Computed values

gas-phase oxidative addition Rh(MeCp) + NH3 → RhH(MeCp)(NH2)
functional: CCSD(T)//ωB97X-D3(BJ)
remark: the same calculation in ωB97M-V missed its lab check on transition metals' reaction enthalpies
ΔH of reaction at 298 K: -154.2 kJ mol⁻¹

gas-phase reaction In(OMe)3 → InH(OMe)2 + HCHO
functional: PBE0-D3(BJ)
remark: not checked against measurements
enthalpy change of the reaction at 298 K: 93.3 kJ mol⁻¹
ΔrS(298 K, 1 bar): 157 J/(mol K)

gas-phase reaction InMe2(NMe2) → InHMe2 + MeN=CH2
functional: ωB97M-V//PBE0-D3(BJ)
remark: not checked against measurements
enthalpy change of the reaction at 298 K: 109.7 kJ mol⁻¹
Gibbs free energy of reaction at 298 K and 1 bar: 59 kJ mol⁻¹
Gibbs free energy of reaction at 500 K and 1 bar: 23 kJ mol⁻¹
Gibbs free energy of reaction at 700 K and 1 bar: -13 kJ mol⁻¹

the gas-phase reaction Co(Me-amd)2 + H2O → Co(OH)(Me-amd) + HMe-amd, Me-amd: N,N'-dimethylacetamidinato
functional: PBE0-D3(BJ)
remark: not checked against measurements; a ground state's spin is unsure
enthalpy change of the reaction at 298 K: 57.0 kJ mol⁻¹
ΔrS(298 K, 1 bar): 41 J/(mol K)

gas-phase reaction RuCl3 + H2 → RuHCl2 + HCl
functional: ωB97M(2)//PBE0-D3(BJ)
remark: not checked against measurements
enthalpy change of the reaction at 298 K: 12.2 kJ mol⁻¹

oxidative addition RhCl(PF3)2(g) + SiH2Cl2(g) → RhH(SiHCl2)Cl(PF3)2(g)
functional: PBE0-D3(BJ)//ωB97X-D3(BJ)
remark: the same calculation in ωB97M-V missed its lab check on transition metals' reaction enthalpies
ΔH of reaction at 298 K: -102.5 kJ mol⁻¹

abstraction Al(C2H5)3(g) + CH3(g) → Al(CH3CH)(C2H5)2(g) + CH4(g)
functional: PW6B95-D3(BJ)//ωB97X-D3(BJ)
ΔH of reaction at 298 K: -57.8 kJ mol⁻¹

reaction of GaF3 with Si2H6 to form Ga(SiH3)F2 and SiH3F in the gas phase
functional: PW6B95-D3(BJ)//ωB97X-D3(BJ)
remark: not checked against measurements
ΔH of reaction at 298 K: -97.2 kJ mol⁻¹

gas-phase reaction Al(OtBu)3 + HF → AlF(OtBu)2 + tBuOH
functional: ωB97M-V//PBE0-D3(BJ)
remark: not checked against measurements
enthalpy change of the reaction at 298 K: -39.7 kJ mol⁻¹
Gibbs free energy of reaction at 298 K and 1 bar: -55 kJ mol⁻¹
Gibbs free energy of reaction at 500 K and 1 bar: -68 kJ mol⁻¹
Gibbs free energy of reaction at 700 K and 1 bar: -81 kJ mol⁻¹

the gas-phase reaction HBr → Br + H
functional: rev-vdW-DF2//PBE0-D3(BJ)
remark: not checked against measurements
molar reaction enthalpy at 298 K: 369.3 kJ mol⁻¹

the gas-phase abstraction Ru(C6H6)(chd) + CH3 → Ru(cyclo[CH2CHCHCHCHCH])(C6H6) + CH4, chd: 1,3-cyclohexadiene
functional: ωB97M-V//ωB97X-D3(BJ)
remark: this method missed its lab check on transition metals' reaction enthalpies
ΔH of reaction at 298 K: -85.8 kJ mol⁻¹
Gibbs free energy of reaction at 100 °C and 1 bar: -84.7 kJ mol⁻¹
Gibbs free energy of reaction at 200 °C and 1 bar: -84.3 kJ mol⁻¹
Gibbs free energy of reaction at 300 °C and 1 bar: -83.7 kJ mol⁻¹
Gibbs free energy of reaction at 400 °C and 1 bar: -83.1 kJ mol⁻¹

gas-phase reaction ZnH(vinyl) → ZnH2 + C2H2
functional: ωB97M-V//PBE0-D3(BJ)
remark: not checked against measurements
enthalpy change of the reaction at 298 K: 160.8 kJ mol⁻¹
Gibbs free energy of reaction at 298 K and 1 bar: 127 kJ mol⁻¹
Gibbs free energy of reaction at 500 K and 1 bar: 103 kJ mol⁻¹
Gibbs free energy of reaction at 700 K and 1 bar: 79 kJ mol⁻¹